Relaxed structures from a DFT study of Cu on Si's site at the Frank partial of interstitial type in Si (Fd-3m)

They can include metastable forms and reference structures, such as a clean host or a free molecule. Learned potentials proposed many of the starting structures, and made any amorphous part.

The defect in the dipole's cell (CuSi623, net moment 1 μB), relaxed in r2SCAN:
624
Lattice="20.0514 -20.3168 -0.0005 20.2121 20.3168 -0.0013 0 0 15.3992" pbc="T T T"
Si 25.364 -12.389 0.018
Si 18.657 -9.753 0.018
Si 14.122 -9.168 0.007
Si 20.905 -9.005 0.036
Si 14.138 -6.774 0.043
Si 30.051 6.438 -0.002
Si 25.578 6.776 0.036
Si 18.8 9.028 0.035
Si 25.59 9.169 0.001
Si 21.05 9.774 0.014
Si 14.333 12.41 0.018
Si 16.604 12.994 0.002
Si 25.379 -10.045 0.051
Si 27.663 -9.514 0.093
Si 27.659 -7.13 0.102
Si 20.927 -6.655 0.072
Si 29.922 -6.549 0.107
Si 23.206 -5.967 0.087
Si 16.373 -5.897 0.065
Si 29.943 -4.151 0.128
Si 23.249 -3.592 0.123
Si 16.386 -3.516 0.113
Si 25.533 -2.88 0.138
Si 11.801 -2.813 0.119
Si 18.665 -2.735 0.119
Si 21.047 2.753 0.117
Si 27.928 2.794 0.088
Si 23.33 3.529 0.105
Si 16.457 3.608 0.132
Si 23.34 5.91 0.058
Si 16.499 5.984 0.093
Si 9.781 6.564 0.125
Si 18.778 6.675 0.072
Si 12.045 7.148 0.111
Si 12.041 9.531 0.092
Si 14.324 10.065 0.053
Si 25.489 -0.463 0.225
Si 18.715 -0.363 0.181
Si 20.991 0.381 0.175
Si 14.169 2.898 0.161
Si 9.761 4.167 0.173
Si 27.742 0.31 0.296
Si 14.177 0.475 0.274
Si 11.915 -0.294 0.424
Si 8.297 -1.341 1.474
Cu 30.865 0.968 1.494
Si 6.009 -1.138 1.603
Si 33.506 -0.937 1.708
Si 5.947 1.124 1.66
Si 33.208 1.399 1.737
Si 3.836 1.957 1.746
Si 37.778 1.989 1.744
Si 22.077 18.352 1.738
Si 19.718 -19.139 1.76
Si 17.569 -15.986 1.848
Si 6.388 -4.775 1.841
Si 8.504 -3.638 1.84
Si 35.672 -1.813 1.76
Si 22.125 16.01 1.837
Si 19.93 19.168 1.762
Si 24.122 -16.061 1.873
Si 19.764 -15.196 1.862
Si 13.105 -13.183 1.88
Si 26.447 -13.25 1.941
Si 19.764 -12.863 1.901
Si 15.286 -12.219 1.896
Si 22 -12.133 1.92
Si 15.286 -9.864 1.929
Si 10.817 -9.583 1.894
Si 17.513 -9.009 1.947
Si 10.862 -7.201 1.889
Si 33.313 -4.718 1.892
Si 35.578 -4.15 1.872
Si 31.438 3.408 1.865
Si 6.366 4.74 1.898
Si 33.38 4.815 1.852
Si 28.872 7.167 1.884
Si 22.2 9.032 1.941
Si 28.908 9.559 1.889
Si 24.43 9.883 1.92
Si 17.701 12.168 1.917
Si 24.434 12.242 1.885
Si 19.937 12.892 1.896
Si 26.619 13.213 1.866
Si 13.247 13.271 1.94
Si 19.928 15.225 1.856
Si 28.744 -10.435 2.021
Si 22.026 -9.795 1.957
Si 24.303 -9.162 1.978
Si 30.998 -7.483 2.021
Si 24.333 -6.792 2.008
Si 17.527 -6.649 1.985
Si 26.619 -6.161 2.027
Si 12.981 -6.032 1.971
Si 19.789 -5.875 2.001
Si 12.97 -3.595 2.033
Si 19.821 -3.512 2.039
Si 15.231 -2.734 2.045
Si 24.494 2.744 2.033
Si 19.892 3.533 2.037
Si 26.768 3.584 2.011
Si 19.922 5.897 1.998
Si 26.741 6.024 1.959
Si 13.111 6.212 2.039
Si 22.187 6.669 1.979
Si 15.392 6.832 2.014
Si 8.698 7.501 2.035
Si 15.411 9.196 1.979
Si 17.685 9.83 1.956
Si 10.957 10.452 2.019
Si 26.679 -3.735 2.051
Si 28.978 -3.068 2.071
Si 22.109 -2.783 2.051
Si 22.136 -0.407 2.107
Si 24.405 0.349 2.146
Si 17.575 0.425 2.114
Si 17.602 2.802 2.058
Si 10.795 3.158 2.132
Si 13.074 3.804 2.076
Si 28.974 -0.562 2.222
Si 15.307 -0.338 2.171
Si 10.875 0.719 2.424
Si 8.823 -0.069 3.336
Si 5.029 -1.93 3.549
Si 30.878 0.089 3.634
Si 36.743 1.19 3.642
Si 7.148 1.595 3.58
Si 34.573 1.963 3.561
Si 20.742 -18.338 3.686
Si 32.503 -1.59 3.7
Si 2.873 -1.158 3.653
Si 36.801 -1.121 3.661
Si 2.83 1.156 3.668
Si 18.893 18.368 3.675
Si 20.837 -15.996 3.782
Si 23.054 -15.259 3.8
Si 16.496 -15.213 3.787
Si 16.447 -12.893 3.819
Si 23.086 -12.944 3.841
Si 18.658 -12.088 3.831
Si 11.963 -10.235 3.821
Si 9.71 -6.546 3.803
Si 5.181 -4.22 3.755
Si 9.728 -4.154 3.787
Si 32.258 -3.884 3.837
Si 7.448 3.881 3.819
Si 30.092 4.062 3.754
Si 34.544 4.255 3.786
Si 30.041 6.486 3.774
Si 32.139 7.716 3.804
Si 25.59 9.169 3.845
Si 27.755 10.228 3.81
Si 21.05 12.116 3.823
Si 27.793 12.598 3.793
Si 23.265 12.919 3.806
Si 16.606 12.99 3.828
Si 23.224 15.241 3.766
Si 16.622 15.313 3.78
Si 18.847 16.025 3.773
Si 25.365 -12.386 3.866
Si 25.381 -10.041 3.9
Si 18.662 -9.748 3.869
Si 27.665 -9.508 3.94
Si 14.124 -9.162 3.856
Si 20.91 -8.999 3.885
Si 14.139 -6.77 3.892
Si 20.936 -6.648 3.92
Si 23.217 -5.958 3.936
Si 16.374 -5.895 3.914
Si 27.962 2.811 3.94
Si 23.333 3.529 3.948
Si 23.341 5.91 3.905
Si 16.499 5.984 3.941
Si 18.778 6.675 3.92
Si 25.58 6.775 3.878
Si 18.8 9.028 3.882
Si 12.04 9.532 3.941
Si 21.05 9.774 3.862
Si 14.324 10.064 3.901
Si 14.334 12.409 3.864
Si 27.661 -7.123 3.951
Si 29.92 -6.532 3.954
Si 29.942 -4.126 3.986
Si 23.266 -3.582 3.968
Si 16.387 -3.514 3.962
Si 25.559 -2.872 3.987
Si 11.8 -2.813 3.968
Si 18.666 -2.734 3.968
Si 18.718 -0.362 4.03
Si 20.996 0.38 4.023
Si 21.05 2.753 3.963
Si 14.169 2.897 4.01
Si 16.457 3.608 3.98
Si 9.76 4.166 4.023
Si 9.78 6.564 3.975
Si 12.044 7.148 3.96
Si 25.592 -0.456 4.069
Si 14.175 0.475 4.123
Si 27.901 0.306 4.178
Si 11.912 -0.294 4.274
Si 8.295 -1.34 5.324
Si 6.007 -1.139 5.452
Si 5.943 1.123 5.509
Si 33.75 1.17 5.534
Si 31.484 1.425 5.469
Si 19.715 -19.14 5.6
Si 35.859 -1.937 5.612
Si 33.76 -1.094 5.583
Si 3.833 1.956 5.593
Si 37.775 1.992 5.583
Si 22.068 18.353 5.582
Si 19.916 19.164 5.6
Si 24.122 -16.061 5.722
Si 17.577 -15.985 5.705
Si 19.77 -15.198 5.715
Si 13.1 -13.184 5.734
Si 15.282 -12.215 5.747
Si 10.816 -9.578 5.743
Si 10.86 -7.198 5.738
Si 6.388 -4.775 5.688
Si 35.632 -4.236 5.727
Si 8.503 -3.637 5.689
Si 31.225 3.704 5.744
Si 6.366 4.74 5.747
Si 33.342 4.814 5.715
Si 28.877 7.165 5.714
Si 28.909 9.559 5.725
Si 24.434 12.241 5.733
Si 19.938 12.891 5.743
Si 26.619 13.213 5.712
Si 19.929 15.222 5.701
Si 22.126 16.01 5.684
Si 26.447 -13.25 5.79
Si 19.765 -12.866 5.752
Si 21.998 -12.139 5.77
Si 15.285 -9.861 5.779
Si 22.02 -9.803 5.808
Si 24.294 -9.175 5.828
Si 17.513 -9.008 5.797
Si 17.529 -6.647 5.834
Si 12.98 -6.031 5.82
Si 19.792 -5.873 5.848
Si 33.342 -4.735 5.758
Si 19.923 5.898 5.846
Si 26.741 6.033 5.805
Si 22.188 6.669 5.826
Si 22.2 9.032 5.789
Si 15.412 9.196 5.828
Si 17.685 9.834 5.801
Si 24.431 9.882 5.767
Si 17.7 12.173 5.758
Si 13.256 13.259 5.795
Si 28.744 -10.433 5.869
Si 31.001 -7.478 5.868
Si 24.317 -6.81 5.859
Si 26.596 -6.191 5.88
Si 26.638 -3.783 5.909
Si 12.969 -3.594 5.883
Si 19.826 -3.509 5.886
Si 22.117 -2.78 5.896
Si 15.23 -2.733 5.894
Si 22.16 -0.404 5.942
Si 24.5 2.749 5.873
Si 17.603 2.802 5.907
Si 19.893 3.533 5.884
Si 26.769 3.6 5.853
Si 13.073 3.803 5.926
Si 13.111 6.211 5.888
Si 15.392 6.832 5.863
Si 8.698 7.502 5.884
Si 10.957 10.456 5.866
Si 28.915 -3.137 5.952
Si 15.306 -0.337 6.019
Si 17.574 0.425 5.961
Si 24.441 0.354 5.974
Si 10.794 3.157 5.982
Si 28.856 -0.7 6.218
Si 10.87 0.718 6.275
Si 8.815 -0.069 7.189
Si 30.873 0.07 7.223
Si 5.026 -1.933 7.398
Si 7.136 1.594 7.434
Si 20.738 -18.342 7.535
Si 32.55 -1.584 7.485
Si 2.869 -1.161 7.499
Si 36.852 -1.134 7.538
Si 2.827 1.154 7.516
Si 36.839 1.179 7.533
Si 34.7 1.96 7.476
Si 18.933 18.358 7.546
Si 20.84 -16 7.634
Si 16.486 -15.212 7.634
Si 5.184 -4.225 7.606
Si 9.726 -4.153 7.638
Si 34.534 4.249 7.631
Si 27.793 12.596 7.639
Si 23.225 15.24 7.614
Si 18.864 16.016 7.63
Si 23.056 -15.263 7.652
Si 16.445 -12.893 7.668
Si 23.085 -12.948 7.692
Si 25.363 -12.39 7.716
Si 18.657 -12.09 7.681
Si 11.962 -10.226 7.673
Si 18.659 -9.75 7.719
Si 14.123 -9.158 7.706
Si 20.906 -9.003 7.735
Si 14.139 -6.767 7.742
Si 9.71 -6.545 7.652
Si 32.254 -3.872 7.672
Si 7.446 3.878 7.669
Si 29.967 4.184 7.665
Si 29.996 6.566 7.664
Si 25.579 6.78 7.727
Si 32.131 7.73 7.657
Si 18.801 9.03 7.73
Si 25.589 9.172 7.695
Si 21.052 9.774 7.711
Si 27.756 10.226 7.655
Si 21.052 12.115 7.672
Si 14.339 12.4 7.719
Si 23.267 12.918 7.655
Si 16.617 12.964 7.69
Si 16.648 15.277 7.653
Si 25.378 -10.046 7.751
Si 27.662 -9.516 7.791
Si 27.658 -7.133 7.802
Si 20.929 -6.652 7.771
Si 29.921 -6.551 7.81
Si 23.208 -5.965 7.787
Si 16.374 -5.893 7.763
Si 29.94 -4.155 7.846
Si 23.252 -3.589 7.821
Si 16.387 -3.513 7.81
Si 25.538 -2.881 7.842
Si 11.799 -2.813 7.818
Si 18.667 -2.733 7.814
Si 21.051 2.755 7.81
Si 27.908 2.823 7.803
Si 23.334 3.531 7.793
Si 16.458 3.608 7.829
Si 23.341 5.912 7.752
Si 16.5 5.985 7.791
Si 9.779 6.562 7.824
Si 18.78 6.677 7.768
Si 12.043 7.146 7.809
Si 12.04 9.53 7.788
Si 14.325 10.058 7.753
Si 25.532 -0.459 7.944
Si 18.723 -0.361 7.872
Si 21.003 0.382 7.86
Si 14.169 2.898 7.859
Si 9.759 4.164 7.872
Si 14.174 0.476 7.971
Si 11.912 -0.294 8.122
Si 27.794 0.302 8.07
Si 8.286 -1.343 9.175
Si 31.402 1.359 9.175
Si 5.996 -1.14 9.305
Si 33.684 1.155 9.35
Si 33.743 -1.106 9.412
Si 5.929 1.122 9.365
Si 22.087 18.349 9.442
Si 19.753 -19.143 9.475
Si 6.388 -4.783 9.542
Si 8.502 -3.64 9.541
Si 35.849 -1.94 9.46
Si 3.813 1.952 9.454
Si 37.825 1.99 9.47
Si 22.134 16.007 9.538
Si 19.942 19.162 9.468
Si 24.121 -16.066 9.573
Si 17.576 -15.986 9.551
Si 19.768 -15.198 9.563
Si 26.445 -13.253 9.641
Si 13.091 -13.199 9.577
Si 19.764 -12.867 9.602
Si 15.273 -12.223 9.594
Si 21.997 -12.141 9.62
Si 15.279 -9.867 9.628
Si 10.814 -9.572 9.596
Si 17.508 -9.013 9.646
Si 10.859 -7.194 9.589
Si 33.333 -4.731 9.599
Si 35.627 -4.24 9.573
Si 31.203 3.65 9.55
Si 6.365 4.737 9.597
Si 33.316 4.793 9.554
Si 28.844 7.214 9.595
Si 22.201 9.033 9.64
Si 28.894 9.589 9.594
Si 24.433 9.884 9.62
Si 17.708 12.159 9.618
Si 24.434 12.242 9.586
Si 19.943 12.886 9.597
Si 26.625 13.202 9.569
Si 13.254 13.261 9.641
Si 19.94 15.217 9.558
Si 28.743 -10.44 9.72
Si 22.016 -9.806 9.657
Si 24.291 -9.18 9.678
Si 31.002 -7.493 9.72
Si 24.31 -6.817 9.708
Si 17.523 -6.651 9.684
Si 26.589 -6.201 9.729
Si 12.98 -6.029 9.671
Si 19.785 -5.878 9.699
Si 12.97 -3.592 9.732
Si 19.816 -3.514 9.736
Si 22.102 -2.784 9.747
Si 15.231 -2.732 9.743
Si 24.476 2.749 9.732
Si 19.894 3.536 9.733
Si 26.737 3.605 9.717
Si 19.924 5.901 9.697
Si 26.726 6.043 9.662
Si 13.111 6.211 9.738
Si 22.19 6.671 9.677
Si 15.393 6.829 9.714
Si 8.697 7.497 9.734
Si 15.414 9.192 9.679
Si 17.689 9.823 9.656
Si 10.958 10.445 9.717
Si 26.624 -3.795 9.757
Si 28.901 -3.154 9.801
Si 22.125 -0.407 9.798
Si 17.576 0.426 9.806
Si 24.388 0.352 9.837
Si 17.604 2.803 9.755
Si 10.794 3.157 9.832
Si 13.074 3.803 9.775
Si 15.308 -0.336 9.866
Si 28.812 -0.716 10.071
Si 10.873 0.717 10.123
Si 8.819 -0.069 11.034
Si 30.852 0.071 11.001
Si 5.024 -1.932 11.256
Si 32.527 -1.581 11.318
Si 7.143 1.594 11.277
Si 34.639 1.947 11.305
Si 20.726 -18.344 11.424
Si 2.867 -1.161 11.366
Si 36.841 -1.134 11.384
Si 2.818 1.153 11.39
Si 36.793 1.179 11.373
Si 18.925 18.361 11.397
Si 20.838 -16.002 11.484
Si 23.054 -15.265 11.5
Si 16.477 -15.219 11.476
Si 23.082 -12.95 11.542
Si 16.439 -12.899 11.514
Si 18.651 -12.094 11.53
Si 11.961 -10.231 11.521
Si 9.71 -6.547 11.507
Si 5.183 -4.224 11.458
Si 9.728 -4.154 11.489
Si 32.245 -3.871 11.516
Si 7.447 3.879 11.519
Si 29.972 4.159 11.491
Si 34.523 4.24 11.466
Si 30 6.547 11.503
Si 32.128 7.723 11.501
Si 27.759 10.221 11.535
Si 21.051 12.115 11.528
Si 27.795 12.592 11.507
Si 23.266 12.918 11.509
Si 16.616 12.966 11.54
Si 23.224 15.241 11.472
Si 16.646 15.279 11.499
Si 18.861 16.018 11.477
Si 25.361 -12.393 11.567
Si 25.375 -10.05 11.6
Si 18.654 -9.754 11.568
Si 27.659 -9.521 11.641
Si 14.121 -9.161 11.556
Si 20.902 -9.008 11.585
Si 14.138 -6.769 11.592
Si 20.924 -6.657 11.62
Si 23.201 -5.971 11.636
Si 16.372 -5.895 11.614
Si 27.9 2.814 11.648
Si 23.338 5.914 11.608
Si 16.501 5.984 11.642
Si 18.78 6.677 11.622
Si 25.576 6.783 11.588
Si 18.801 9.03 11.588
Si 25.589 9.174 11.551
Si 12.041 9.528 11.64
Si 21.052 9.773 11.564
Si 14.325 10.059 11.602
Si 14.339 12.402 11.566
Si 27.653 -7.14 11.651
Si 29.918 -6.562 11.657
Si 29.932 -4.17 11.69
Si 23.24 -3.596 11.669
Si 16.385 -3.515 11.661
Si 25.523 -2.893 11.689
Si 11.8 -2.813 11.668
Si 18.664 -2.734 11.667
Si 18.709 -0.362 11.725
Si 20.981 0.382 11.715
Si 21.044 2.755 11.664
Si 14.171 2.898 11.709
Si 23.325 3.534 11.653
Si 16.459 3.607 11.68
Si 9.76 4.164 11.722
Si 9.78 6.562 11.675
Si 12.044 7.145 11.66
Si 25.501 -0.471 11.785
Si 14.177 0.476 11.821
Si 27.751 0.288 11.907
Si 11.915 -0.294 11.972
Si 8.298 -1.34 13.024
Si 31.346 1.316 12.978
Si 6.01 -1.139 13.154
Si 5.949 1.123 13.212
Si 33.63 1.162 13.2
Si 19.677 -19.14 13.345
Si 35.83 -1.929 13.306
Si 33.723 -1.098 13.25
Si 3.84 1.956 13.301
Si 37.723 1.984 13.347
Si 22.062 18.355 13.301
Si 19.908 19.165 13.332
Si 24.122 -16.061 13.424
Si 17.568 -15.991 13.393
Si 19.763 -15.204 13.41
Si 13.089 -13.206 13.42
Si 15.27 -12.227 13.442
Si 10.816 -9.585 13.448
Si 10.86 -7.202 13.441
Si 6.388 -4.775 13.393
Si 33.335 -4.727 13.438
Si 35.625 -4.231 13.416
Si 8.504 -3.637 13.391
Si 31.216 3.611 13.367
Si 6.366 4.74 13.448
Si 33.316 4.786 13.392
Si 24.434 12.242 13.438
Si 19.937 12.892 13.45
Si 26.619 13.214 13.42
Si 19.928 15.224 13.413
Si 22.124 16.011 13.391
Si 26.447 -13.25 13.491
Si 19.757 -12.872 13.451
Si 21.991 -12.146 13.469
Si 15.279 -9.87 13.477
Si 22.011 -9.812 13.507
Si 24.284 -9.188 13.527
Si 17.508 -9.014 13.496
Si 17.523 -6.652 13.534
Si 12.98 -6.033 13.521
Si 19.785 -5.878 13.55
Si 19.922 5.897 13.549
Si 26.736 6.034 13.514
Si 22.186 6.67 13.53
Si 28.886 7.142 13.475
Si 22.2 9.032 13.493
Si 15.412 9.197 13.53
Si 28.914 9.542 13.463
Si 17.685 9.835 13.511
Si 24.43 9.883 13.473
Si 17.699 12.175 13.478
Si 13.254 13.265 13.487
Si 28.744 -10.436 13.57
Si 31.003 -7.488 13.57
Si 24.3 -6.828 13.558
Si 26.576 -6.216 13.579
Si 26.603 -3.818 13.604
Si 12.969 -3.595 13.583
Si 19.817 -3.514 13.588
Si 28.869 -3.184 13.632
Si 22.104 -2.784 13.6
Si 15.23 -2.734 13.594
Si 22.114 -0.406 13.645
Si 24.481 2.748 13.583
Si 17.602 2.802 13.608
Si 19.891 3.533 13.588
Si 26.749 3.605 13.569
Si 13.075 3.803 13.626
Si 13.112 6.212 13.589
Si 15.393 6.832 13.564
Si 8.698 7.5 13.585
Si 10.958 10.449 13.568
Si 15.306 -0.338 13.719
Si 17.574 0.425 13.662
Si 24.373 0.353 13.681
Si 10.796 3.158 13.682
Si 28.766 -0.767 13.854
Si 10.877 0.719 13.974
Si 30.742 0.028 14.791
Si 8.825 -0.069 14.886
Si 5.031 -1.93 15.1
Si 32.46 -1.566 15.126
Si 7.152 1.595 15.13
Si 20.743 -18.339 15.245
Si 2.876 -1.158 15.206
Si 2.831 1.155 15.222
Si 34.458 1.947 15.229
Si 20.836 -15.997 15.333
Si 16.489 -15.219 15.32
Si 5.181 -4.22 15.307
Si 9.729 -4.154 15.338
Si 36.782 -1.119 15.251
Si 36.659 1.189 15.266
Si 34.534 4.249 15.303
Si 27.793 12.597 15.347
Si 23.223 15.242 15.318
Si 18.844 16.028 15.332
Si 18.878 18.373 15.263
Si 23.053 -15.26 15.351
Si 16.439 -12.899 15.363
Si 23.084 -12.946 15.391
Si 18.651 -12.093 15.379
Si 11.962 -10.246 15.372
Si 9.71 -6.546 15.355
Si 32.255 -3.861 15.351
Si 7.449 3.881 15.369
Si 30.09 3.983 15.395
Si 32.134 7.7 15.355
Si 27.754 10.228 15.37
Si 21.05 12.116 15.376
Si 23.265 12.919 15.357
Si 16.62 15.317 15.367
